Computed values

substitutional Al on an Ga site near the amorphous Al₂O₃/amorphous InGaZnO₄ interface, in the amorphous InGaZnO₄, 2.6 Å away from interface 2 by hybrid DFT (HSE06) (remark: one site in one model; shallow levels aren't counted) => stable charge across the gap of amorphous InGaZnO4 0.00 e
substitutional Si on an Ga site near the amorphous SiO₂/amorphous InGaZnO₄ interface, a-InGaZnO₄ side, 3.0 Å from interface 2, site with 4 O nearest neighbors by DFT (r2SCAN) (remark: one site in one model; shallow levels aren't counted) => stable charge across the gap of amorphous InGaZnO4 1 e